First-principles data

Y at the symmetric Σ17 [001] tilt grain boundary with (530) boundary plane in bcc Mo (solute on the Mo site 1.9 Å away from the interface plane, boundary area of 0.87 nm² per solute atom) was studied in r2SCAN (remark: this method missed its lab check), where its E_seg vs. substitutional solute in bulk Mo (E_seg < 0: segregation favored) equals -1.18 eV.